Relaxed structures from a DFT study of these cases:
- the reaction Sn(OH)* + F* + H2O(g) → Sn(OH)2* + HF(g) at a top Sn atom (originally bonded to 6 F) on SnF4(001)
- the reaction Sn(OH)2* + 2 F* → Sn vacancy + SnF2(OH)2(g) at a top Sn atom (originally bonded to 6 F) on SnF4(001)
- the reaction Sn* + 4 F* → Sn vacancy + SnF4(g) at a top Sn atom (originally bonded to 6 F) on SnF4(001)
- the reaction Sn* + 4 F* + 2 H2O(g) → Sn vacancy + SnF2(OH)2(g) + 2 HF(g) at a top Sn atom (originally bonded to 6 F) on SnF4(001)
- the etch reaction SnF4(s) + 2 H2O(g) → SnF2(OH)2(g) + 2 HF(g) of bulk SnF4 (I4/mmm)
- a top Sn atom (originally bonded to 6 F) carrying 1 OH (the surface has 1 F fewer) on SnF4(001)
- a top Sn atom (originally bonded to 6 F) carrying 2 OH (the surface has 2 F fewer) on SnF4(001)

They can include metastable forms and reference structures, such as a clean host or a free molecule. Learned potentials proposed many of the starting structures, and made any amorphous part.

A slab (118 F, 2 H, 2 O and 30 Sn atoms), relaxed in r2SCAN+rVV10 with the first 40 atoms held:
152
Lattice="12.8433 0 0 0.0001 12.8432 0 0 0 30" pbc="T T F"
F 6.421 -0.001 6
F 2.568 1.284 6
F 11.558 2.568 6
F 7.705 3.852 6
F 3.853 5.136 6
F 0 6.421 6
F 8.99 7.705 6
F 5.137 8.99 6
F 1.284 10.274 6
F 10.274 11.558 6
Sn 6.421 -0.001 7.871
F 4.495 0.642 7.851
F 10.916 0.641 7.852
Sn 2.568 1.284 7.872
F 0.641 1.926 7.852
F 7.064 1.926 7.851
Sn 11.558 2.568 7.872
F 3.21 3.21 7.852
F 9.632 3.211 7.852
Sn 7.705 3.852 7.872
F 5.779 4.495 7.852
F 12.201 4.494 7.852
Sn 3.852 5.137 7.872
F 1.926 5.779 7.852
F 8.348 5.779 7.852
Sn -0.001 6.421 7.871
F 4.495 7.063 7.851
F 10.916 7.063 7.852
Sn 8.99 7.705 7.872
F 0.642 8.347 7.852
F 7.063 8.348 7.852
Sn 5.137 8.989 7.872
F 3.21 9.632 7.852
F 9.633 9.632 7.852
Sn 1.284 10.274 7.872
F 5.779 10.916 7.852
F 12.201 10.916 7.852
Sn 10.274 11.558 7.872
F 1.927 12.2 7.852
F 8.348 12.2 7.852
F 8.982 1.283 9.725
F 6.431 0.008 9.761
F 2.572 1.287 9.761
F 5.151 2.56 9.812
F 11.548 2.561 9.762
F 7.707 3.839 9.762
F 1.281 3.85 9.817
F 3.855 5.133 9.761
F 10.271 5.132 9.825
F 6.42 6.417 9.827
F 12.841 6.422 9.761
F 2.572 7.707 9.816
F 8.989 7.705 9.76
F 5.138 8.989 9.76
F 11.555 8.996 9.821
F 1.284 10.275 9.761
F 7.709 10.277 9.84
F 3.856 11.564 9.848
F 10.27 11.57 9.762
F 0.007 12.841 9.818
Sn 9.001 1.279 11.609
F 4.513 0.638 11.724
F 10.912 0.641 11.677
F 0.631 1.929 11.708
F 7.076 1.909 11.73
Sn 5.135 2.569 11.7
F 3.209 3.205 11.696
F 9.624 3.199 11.686
Sn 1.282 3.854 11.708
F 5.79 4.488 11.707
F 12.196 4.486 11.702
Sn 10.273 5.137 11.716
F 1.921 5.781 11.701
F 8.349 5.78 11.704
Sn 6.423 6.42 11.718
F 4.499 7.078 11.719
F 10.909 7.066 11.706
Sn 2.567 7.707 11.706
F 7.061 8.347 11.716
F 0.641 8.351 11.702
Sn 11.558 8.989 11.712
F 3.216 9.632 11.717
F 9.633 9.633 11.715
Sn 7.706 10.272 11.732
F 5.784 10.917 11.708
F 12.192 10.921 11.71
Sn 3.86 11.557 11.739
F 1.932 12.208 11.719
F 8.344 12.211 11.698
Sn 0.007 12.841 11.708
F 9.014 1.267 13.518
F 12.821 0.011 13.595
F 5.152 2.564 13.586
F 1.274 3.854 13.595
F 3.834 5.124 13.637
F 10.292 5.134 13.601
F 6.41 6.432 13.604
F 2.562 7.713 13.593
F 11.552 8.991 13.6
F 7.734 10.252 13.619
F 3.834 11.563 13.629
F 2.566 1.307 13.664
F 11.514 2.567 13.688
F 7.762 3.929 13.702
F 12.825 6.43 13.662
F 8.966 7.664 13.698
F 5.177 9.128 13.712
F 1.277 10.287 13.654
F 10.242 11.574 13.69
F 6.378 12.649 13.759
H 7.81 1.645 14.491
O 7.315 1.818 15.327
Sn 3.844 5.178 15.528
F 1.928 5.849 15.55
F 4.529 7.087 15.471
Sn 1.271 10.291 15.546
F 12.208 10.983 15.549
F 10.796 0.672 15.591
F 4.5 0.773 15.601
Sn 2.552 1.316 15.556
F 0.602 1.877 15.551
Sn 11.537 2.576 15.58
F 3.133 3.265 15.589
F 9.668 3.347 15.648
Sn 7.665 3.812 15.605
F 5.732 4.444 15.554
F 12.264 4.477 15.586
Sn 12.828 6.431 15.553
F 10.879 6.995 15.589
Sn 8.964 7.679 15.589
F 0.568 8.381 15.57
F 7.06 8.379 15.617
Sn 5.131 9.038 15.603
F 3.161 9.564 15.584
F 9.683 9.59 15.581
Sn 10.254 11.543 15.582
F 1.972 12.203 15.564
Sn 6.398 0.018 15.658
F 8.262 5.774 15.676
F 8.309 12.076 15.674
O 5.683 10.966 16.092
H 5.669 10.949 17.067
F 2.521 1.299 17.428
F 3.855 5.224 17.399
F 0.002 6.437 17.425
F 1.265 10.309 17.419
F 6.407 0.234 17.54
F 11.587 2.544 17.451
F 7.578 3.775 17.477
F 8.991 7.73 17.461
F 5.049 8.813 17.479
F 10.323 11.526 17.453

A slab (118 F, 2 H, 2 O and 30 Sn atoms), relaxed in r2SCAN+rVV10 with the first 40 atoms held:
152
Lattice="12.8433 0 0 0.0001 12.8432 0 0 0 30" pbc="T T F"
F 6.421 -0.001 6
F 2.568 1.284 6
F 11.558 2.568 6
F 7.705 3.852 6
F 3.853 5.136 6
F 0 6.421 6
F 8.99 7.705 6
F 5.137 8.99 6
F 1.284 10.274 6
F 10.274 11.558 6
Sn 6.421 -0.001 7.871
F 4.495 0.642 7.851
F 10.916 0.641 7.852
Sn 2.568 1.284 7.872
F 0.641 1.926 7.852
F 7.064 1.926 7.851
Sn 11.558 2.568 7.872
F 3.21 3.21 7.852
F 9.632 3.211 7.852
Sn 7.705 3.852 7.872
F 5.779 4.495 7.852
F 12.201 4.494 7.852
Sn 3.852 5.137 7.872
F 1.926 5.779 7.852
F 8.348 5.779 7.852
Sn -0.001 6.421 7.871
F 4.495 7.063 7.851
F 10.916 7.063 7.852
Sn 8.99 7.705 7.872
F 0.642 8.347 7.852
F 7.063 8.348 7.852
Sn 5.137 8.989 7.872
F 3.21 9.632 7.852
F 9.633 9.632 7.852
Sn 1.284 10.274 7.872
F 5.779 10.916 7.852
F 12.201 10.916 7.852
Sn 10.274 11.558 7.872
F 1.927 12.2 7.852
F 8.348 12.2 7.852
F 6.42 -0.001 9.76
F 12.833 0 9.811
F 2.569 1.282 9.762
F 8.996 1.287 9.845
F 5.135 2.567 9.825
F 11.56 2.569 9.761
F 1.291 3.852 9.815
F 7.704 3.854 9.761
F 3.855 5.137 9.761
F 10.269 5.129 9.812
F 6.427 6.422 9.809
F 12.84 6.42 9.761
F 2.566 7.703 9.808
F 8.99 7.704 9.762
F 5.137 8.991 9.761
F 11.558 8.993 9.806
F 1.282 10.276 9.762
F 7.702 10.274 9.823
F 3.859 11.563 9.804
F 10.274 11.557 9.761
Sn 12.841 0.001 11.701
F 4.508 0.638 11.719
F 10.913 0.641 11.723
Sn 8.988 1.283 11.737
F 0.637 1.928 11.698
F 7.065 1.925 11.704
Sn 5.141 2.569 11.715
F 3.215 3.212 11.712
F 9.634 3.206 11.724
Sn 1.286 3.852 11.705
F 5.782 4.495 11.709
F 12.202 4.49 11.7
Sn 10.276 5.134 11.701
F 1.926 5.779 11.701
F 8.344 5.765 11.713
Sn 6.421 6.423 11.699
F 4.493 7.06 11.692
F 10.916 7.061 11.692
Sn 2.568 7.705 11.698
F 0.641 8.346 11.695
F 7.061 8.352 11.705
Sn 11.557 8.988 11.695
F 3.213 9.63 11.686
F 9.633 9.639 11.702
Sn 7.706 10.277 11.713
F 5.783 10.931 11.717
F 12.188 10.92 11.711
Sn 3.85 11.558 11.693
F 1.925 12.204 11.689
F 8.346 12.203 11.703
F 0.001 0.001 13.59
F 2.553 1.296 13.629
F 8.988 1.28 13.634
F 5.149 2.564 13.607
F 1.284 3.854 13.595
F 3.854 5.149 13.645
F 10.279 5.133 13.59
F 6.419 6.425 13.587
F 12.84 6.412 13.643
F 2.565 7.705 13.588
F 8.996 7.724 13.617
F 5.116 8.979 13.627
F 11.559 8.985 13.583
F 1.306 10.27 13.621
F 7.704 10.287 13.605
F 3.845 11.558 13.581
F 6.547 0.065 13.688
F 11.564 2.561 13.66
F 7.682 3.755 13.666
F 10.179 11.587 13.667
F 4.488 0.592 15.492
Sn 2.586 1.283 15.518
Sn 11.567 2.561 15.549
F 3.245 3.209 15.543
Sn 3.855 5.151 15.535
F 8.354 5.764 15.46
Sn 12.839 6.421 15.532
Sn 8.98 7.69 15.507
F 0.637 8.349 15.537
F 7.061 8.363 15.521
Sn 5.131 9.012 15.517
Sn 1.269 10.282 15.511
F 5.739 10.941 15.49
F 12.189 10.919 15.461
F 1.91 12.21 15.546
Sn 6.447 0.014 15.578
F 10.94 0.629 15.579
F 0.659 1.938 15.579
F 9.643 3.215 15.578
Sn 7.7 3.839 15.557
F 12.209 4.489 15.572
F 5.797 4.575 15.564
F 1.923 5.775 15.559
F 10.906 7.041 15.552
F 4.472 7.088 15.576
F 3.197 9.637 15.57
F 9.686 9.59 15.571
Sn 10.257 11.549 15.557
O 6.979 1.967 16.004
O 8.332 12.12 16.005
H 6.894 2.001 16.975
H 8.312 12.039 16.976
F 2.626 1.287 17.391
F 11.552 2.555 17.423
F 7.758 4.031 17.44
F 3.847 5.122 17.408
F 12.841 6.437 17.404
F 8.939 7.661 17.38
F 5.177 9.036 17.39
F 1.228 10.291 17.382
F 10.443 11.483 17.441
F 6.235 12.751 17.478

A slab (118 F, 2 H, 2 O and 30 Sn atoms), relaxed in r2SCAN+rVV10 with the first 40 atoms held:
152
Lattice="12.8433 0 0 0.0001 12.8432 0 0 0 30" pbc="T T F"
F 6.421 -0.001 6
F 2.568 1.284 6
F 11.558 2.568 6
F 7.705 3.852 6
F 3.853 5.136 6
F 0 6.421 6
F 8.99 7.705 6
F 5.137 8.99 6
F 1.284 10.274 6
F 10.274 11.558 6
Sn 6.421 -0.001 7.871
F 4.495 0.642 7.851
F 10.916 0.641 7.852
Sn 2.568 1.284 7.872
F 0.641 1.926 7.852
F 7.064 1.926 7.851
Sn 11.558 2.568 7.872
F 3.21 3.21 7.852
F 9.632 3.211 7.852
Sn 7.705 3.852 7.872
F 5.779 4.495 7.852
F 12.201 4.494 7.852
Sn 3.852 5.137 7.872
F 1.926 5.779 7.852
F 8.348 5.779 7.852
Sn -0.001 6.421 7.871
F 4.495 7.063 7.851
F 10.916 7.063 7.852
Sn 8.99 7.705 7.872
F 0.642 8.347 7.852
F 7.063 8.348 7.852
Sn 5.137 8.989 7.872
F 3.21 9.632 7.852
F 9.633 9.632 7.852
Sn 1.284 10.274 7.872
F 5.779 10.916 7.852
F 12.201 10.916 7.852
Sn 10.274 11.558 7.872
F 1.927 12.2 7.852
F 8.348 12.2 7.852
F 5.144 2.564 9.731
F 0.002 0.004 9.82
F 6.419 0.012 9.762
F 2.579 1.29 9.762
F 8.974 1.286 9.821
F 11.554 2.566 9.761
F 7.696 3.843 9.762
F 1.279 3.852 9.816
F 3.857 5.125 9.762
F 10.27 5.131 9.832
F 0 6.419 9.761
F 6.419 6.416 9.826
F 2.57 7.7 9.82
F 8.989 7.706 9.76
F 5.138 8.99 9.761
F 11.558 8.99 9.819
F 1.287 10.275 9.761
F 7.705 10.285 9.834
F 3.859 11.564 9.833
F 10.272 11.563 9.762
Sn 5.127 2.572 11.616
F 4.506 0.65 11.7
F 10.916 0.644 11.703
Sn 8.99 1.284 11.71
F 0.65 1.924 11.709
F 7.047 1.93 11.733
F 3.214 3.209 11.677
F 9.616 3.213 11.716
Sn 1.278 3.854 11.706
F 5.78 4.484 11.689
F 12.198 4.491 11.71
Sn 10.27 5.138 11.723
F 1.936 5.774 11.709
F 8.345 5.78 11.707
Sn 6.421 6.422 11.717
F 4.493 7.06 11.709
F 10.916 7.063 11.708
Sn 2.568 7.706 11.71
F 0.643 8.345 11.705
F 7.062 8.348 11.706
Sn 11.559 8.989 11.709
F 3.216 9.629 11.706
F 9.633 9.628 11.71
Sn 7.705 10.274 11.724
F 5.781 10.922 11.721
F 12.213 10.912 11.702
Sn 3.854 11.558 11.724
F 1.931 12.211 11.705
F 8.331 12.208 11.728
Sn 0.001 12.841 11.71
F 5.104 2.588 13.523
F 0.007 -0.001 13.598
F 8.978 1.293 13.596
F 1.306 3.847 13.593
F 10.292 5.135 13.611
F 6.405 6.441 13.602
F 2.572 7.705 13.599
F 11.566 8.983 13.598
F 7.724 10.248 13.611
F 3.826 11.552 13.609
F 10.314 11.553 13.634
F 2.602 1.283 13.691
F 11.559 2.56 13.657
F 7.712 3.963 13.724
F 3.889 5.124 13.691
F 0.007 6.416 13.657
F 8.986 7.653 13.68
F 5.153 9.02 13.69
F 1.297 10.271 13.67
F 6.353 12.77 13.78
H 6.282 2.189 14.526
O 6.765 2.041 15.373
F 0.676 1.988 15.543
Sn 11.572 2.555 15.549
Sn 0.016 6.411 15.548
F 9.614 9.623 15.531
Sn 10.293 11.538 15.526
F 8.404 12.229 15.531
F 10.989 0.606 15.571
Sn 2.582 1.28 15.583
F 9.629 3.128 15.583
F 3.346 3.176 15.587
Sn 7.713 3.823 15.629
F 12.165 4.5 15.568
Sn 3.875 5.148 15.582
F 1.92 5.711 15.551
F 4.417 7.108 15.585
F 10.948 7.096 15.585
Sn 9.003 7.681 15.57
F 0.703 8.325 15.567
F 7.057 8.269 15.593
Sn 5.16 9.001 15.581
F 3.25 9.699 15.598
Sn 1.302 10.269 15.56
F 12.2 10.855 15.579
F 1.848 12.224 15.6
Sn 6.455 0.037 15.686
F 4.434 0.492 15.662
F 5.842 4.68 15.665
F 8.441 5.738 15.685
F 5.887 10.882 15.7
F 11.59 2.548 17.421
F 0.029 6.409 17.42
F 9.02 7.77 17.442
F 1.293 10.251 17.433
F 10.252 11.523 17.402
F 2.51 1.327 17.454
F 7.771 3.769 17.503
F 3.805 5.153 17.453
F 5.155 8.958 17.458
O 6.553 0.169 17.593
H 6.842 12.201 18.027

A molecule (2 F, 2 H, 2 O and 1 Sn atoms), relaxed in r2SCAN+rVV10:
7
pbc="F F F"
Sn 0.004 -0.053 -0.177
F -0.365 1.022 -1.706
F 0.401 -1.78 -0.876
O 1.496 0.733 0.763
H 2.02 1.302 0.19
O -1.517 -0.22 1.002
H -2.04 -1.004 0.805
